Task: estimate the HSE06 ΔSCF on r2SCAN geometries result for an In atom (with a share of the trapped electrons; neighbours O at 2.20, 2.26, 2.35, 2.48 and 2.64 Å; nearest metal In at 3.08 Å; 2.53 Å from the defect) at interstitial H (charge -1; as a hydroxyl; nearest metals Ga at 2.3 Å, Ga at 2.5 Å, In at 2.5 Å, Ga at 2.9 Å and In at 3.0 Å) in non-crystalline In-Ga oxide of metal composition In:Ga = 1:2 (remark: not checked against measurements; a learned potential made the glass; metals trap two of the electrons, and in HSE06 such forms are almost never as stable as charge +1; includes a lasting rearrangement of the glass; without the cell's charged background, about 0.2 eV higher per unit of positive charge).
Answer: In 3d core-level binding energy shift relative to the In average in the defect-free film -0.46 eV

Task: estimate the HSE06 on r2SCAN geometries result for an O atom (bonded to 1 In and 2 Ga; 3.18 Å from the defect) at an O vacancy (charge 0; the missing O was bonded to 3 In; nearest metals In at 1.4 Å, In at 2.1 Å, In at 2.2 Å, Ga at 3.1 Å and Zn at 3.3 Å) in amorphous InGaZnO_x (In/Ga/Zn molar ratio 2/3/1) (remark: such values missed their lab check; a learned potential made the glass).
Answer: ¹⁷O quadrupolar coupling constant C_Q 6.20 MHz

Q: What does r2SCAN+rVV10 give for the reaction O-VO(OiPr)2* + H2O → O-V(OH)2(OiPr)2* (addition across a double bond; following O-H* + VO(OiPr)3 → O-VO(OiPr)2* + iPrOH; the grafted V is bonded to one O of the surface) on SiO2(101) surface (α-cristobalite) bearing 4.9 OH/nm² as single silanols (1.63 nm² supercell)?
A: The R(V-O) in the transition-state geometry, new bond is 2.03 Å, the TS bond distance H-O, shorter of the two bonds formed in the reaction is 1.06 Å, the distance between H and O at the transition state, the longer of two bonds the reaction forms is 1.23 Å, the transition-state interatomic distance of the O–H bond broken in the reaction, smaller of two values is 1.16 Å, the R(O-H) in the transition-state geometry, longer of the two bonds broken is 1.47 Å and the lower bound on the imaginary vibrational wavenumber of the transition state is 528 cm⁻¹.

Task: estimate the DD-PBE0 result for an O vacancy in amorphous In2O3 (in cells of 150 atoms) (per-site values, averaged) (remark: a learned potential made the glass; not checked against measurements).
Answer: lowest single-hop vacancy migration barrier, charge +2 0.59 eV

Q: What does HISS give for antisite Ga on the As sublattice in cubic GaAs (μ_tot(q = -1) = 1 μB, μ_tot(q = -2) = 0 μB) (remark: such values missed their lab check)?
A: The vertical PL energy, conduction band electron captured by the defect at q = -1 is 0.51 eV, the vertical optical ionization energy, electron to the conduction band, initial charge state -2 is 1.07 eV, the vertical luminescence energy for valence-band hole capture, initial defect charge -2 is 0.64 eV and the vertical excitation energy from the VBM to the defect level, initial charge state -1 is 1.21 eV.

Task: estimate the DD-r2SCAN result for a pair made of a P-for-C substitution and the C self-interstitial in 4H-SiC (P6_3mc, no. 186) (h configuration on the C sublattice, M(q = +3) = 0 μ_B, M(q = +2) = 1 μ_B, with the q = +2 state metastable) (remark: it has rearranged away from the named sites; the pair isn't bound at some charges).
Answer: (+3/+2) triple donor level above the valence band 1.79 eV and (+3/+2) triple donor level below the conduction band 1.72 eV

Q: What does HISS give for interstitial O in amorphous Ga-Zn oxide (Ga:Zn = 2:1) (at a site where it rests at charge 0 as a peroxide ion, with O bonded to Ga at 1.90 Å, and O bonded to Zn at 2.05 Å, Zn at 2.08 Å, Ga at 2.19 Å, Fermi level at the conduction band minimum, against ½O2) (remark: a learned potential made the glass; not checked against measurements, and a related check on crystals missed; one site in one model; includes a lasting rearrangement of the glass)?
A: The formation energy in charge state -2 is -2.52 eV.

Task: estimate the r2SCAN meta-GGA result for a pair made of an Al-for-Ge substitution and a Si-for-Ge substitution in rutile GeO2 (charge -1, C2v symmetry, atom: the defect's Si, with 6 O as neighbours).
Answer: on-site force constant along the stiffest axis (all other atoms fixed) 33.3 eV/Å², on-site IFC (intermediate axis, other atoms fixed) 25.8 eV/Å² and self-force constant along the softest principal axis with the rest of the lattice frozen 17.1 eV/Å²

Task: estimate the HSE06 hybrid DFT result for a single-atom Al adsorbate on free-standing puckered GeS monolayer (remark: the same atoms are lower as another defect; such sites, shapes and spins missed their lab check).
Answer: Al height above the top atomic layer in charge state +1 1.61 Å, net atomic charge of Al from Bader analysis, charge state +1 0.82 e, overall spin moment when the charge is 0 1 μ_B, d(Al–S) to the nearest neighbour at q = 0 2.43 Å, Al height above the top atomic layer in charge state 0 1.38 Å and net atomic charge of Al from Bader analysis, charge state 0 0.98 e

Q: What does transition-state theory on r2SCAN+rVV10 give for the reaction Ge-S + H2S → Ge-SH + H-S of one molecule with one Ge-S bond in amorphous-phase GeS2 (single typical site: bond length 2.22 Å, Ge under attack with 4 S neighbors, departing S with 2 Ge neighbors and a bond angle of 106°) (remark: not checked against measurements; a learned potential made the glass; no tunnelling or back reaction)?
A: The log10(A/s⁻¹) at 25 °C (ZPE term included in A) is 13.8, the log10 of the rate constant in s⁻¹ from the pre-reaction complex at 400 °C is 2.4, the decadic logarithm of the rate in s⁻¹, normalised per bond, with the dissolved molecules in equilibrium with 1 bar of gas at 400 °C is -2.4, the log10(A/s⁻¹) at 400 °C (ZPE term included in A) is 13.0, the log10 of the rate constant in s⁻¹ from the pre-reaction complex at 900 °C is 6.6 and the decadic logarithm of the rate in s⁻¹, normalised per bond, with the dissolved molecules in equilibrium with 1 bar of gas at 900 °C is 1.0.

Q: What does rev-vdW-DF2 give for IrCl adsorbed on the Al(CH3)-precovered (6.8 nm⁻²), Al/Ir-terminated IrAl(110) surface (supercell area of 1.02 nm²)?
A: The minimum adsorbate–surface Ir–Al distance is 2.44 Å, the shortest iridium-iridium bond from adsorbate to surface is 2.92 Å and the intra-adsorbate Ir–Cl bond length is 2.37 Å.

Q: What does rev-vdW-DF2 give for a bilayer of PtSSe (Se-Pt-S from the bottom) on HfS2 in AbC BaC stacking (sites lettered from the bottom, anions in capitals, strained to a common lattice) (remark: not checked against measurements)?
A: The VB edge position relative to E_vac on the upper side is -6.557 eV and the CB edge position vs. top vacuum level is -6.168 eV.